Formula; Space group; System; Functional; Result; expt.
WRe; Cmmm; Mn substituting for W, 6.25% Mn; GGA-PBEsol; "lattice constant a 3.106 Å; lattice constant b 4.420 Å; lattice constant c 4.393 Å; mean distance from the doped site to its 8 nearest neighbours 2.686 Å; change in volume per atom -0.665 %"; -
K2Sb2HfS6; P-3; -; GGA-PBEsol; "lattice constant a 6.762 Å; lattice constant c 7.316 Å"; -
SrZrO3 (strontium zirconium oxide); Imma; -; GGA-PBE; "lattice constant a 5.869 Å; lattice constant b 8.240 Å; lattice constant c 5.876 Å; density 5.302 g/cm³; mean distance to the nearest neighbour 2.193 Å; mean distance from Zr to its 6 nearest neighbours 2.111 Å"; SrZrO3 (Pnma): density = 5.48 g/cm³
ZrTi4N5 (zirconium titanium nitride); Immm; -; GGA-PBEsol; "lattice constant a 3.027 Å; lattice constant b 4.302 Å; lattice constant c 15.14 Å; density 5.941 g/cm³; mean distance to the nearest neighbour 2.109 Å; shortest distance between two atoms 2.096 Å"; -
Si2GeSn; R3m; Al_Si defect (next to 1 Ge and 3 Sn), 1 in 14; r²SCAN; "lattice constant a 4.082 Å; lattice constant c 20.28 Å; mean distance from the doped site to its 4 nearest neighbours 2.556 Å; change in volume per atom 0.533 %"; -
orthorhombic GeS; Pnma; Se_S defect, 1 in 16; r2SCAN+rVV10; "lattice constant a 10.64 Å; lattice constant b 3.613 Å; lattice constant c 4.449 Å; mean distance from the doped site to its 3 nearest neighbours 2.544 Å; change in volume per atom 0.847 %"; -
PdNi3Si4 (palladium nickel silicide); Pm; Zn_Ni defect (site 3 of 3), 16.7% Zn; GGA-PBEsol; "lattice constant a 5.251 Å; lattice constant b 3.450 Å; lattice constant c 5.712 Å; mean distance from the doped site to its 10 nearest neighbours 2.592 Å; change in volume per atom 3.326 %"; -
Ti-Ni-Sn compound TiNiSn; I-4m2; Au_Ni defect, under +0.75% of biaxial strain in the (001) plane, 1 in 8; GGA-PBE; "lattice constant a 4.238 Å; lattice constant c 6.008 Å; mean distance from the doped site to its 8 nearest neighbours 2.706 Å; change in volume per atom 1.496 %"; -